First-principles data

compound & space group & system & theory & remark & result \\
\hline
(010) monoclinic RhSbO4 surface & P2_1/c & 4.6 Å film & DFT-r2SCAN & - & calculated band gap 1.20 eV \\
(11-20) trigonal MgSnCoF6 surface & P312 & 8.0 Å film & DFT-r2SCAN & - & calculated band gap 1.84 eV \\
Mg8In & I4/mmm & neutral B interstitial, 27-atom cell, Mg-rich & BLYP & doubtful: it includes the strain energy of another functional's geometry & formation energy 0.70 eV \\
(110) cubic NH4At surface & P-43m & 6.2 Å film & DFT-HSE06 & - & distance between the film's outermost nuclei 4.338 Å; shortest distance between two atoms 1.017 Å \\